Q: What does PET-OMat-S+D3(BJ) (machine-learned potential) give for ordered In0.75Ga0.25Se (P3m1) (under biaxial strain of -2% in the (0001) plane) (remark: without LO-TO splitting)?
A: The top zone-centre optical mode is 262 cm-1.

Task: estimate the DFT-PBEsol result for Ga5AlAs5P (P3m1).
Answer: calculated electronic band gap 0.65 eV

Task: estimate the rVV10 result for GaAlB2N4 (Pmm2).
Answer: average electron effective mass 0.49 m0

Task: estimate the DFT-PBEsol result for AlZrCN (P4/mmm) (-0.75% biaxial strain in the (001) plane).
Answer: softest optical mode frequency at q = 0 (negative if unstable) 51.66 cm-1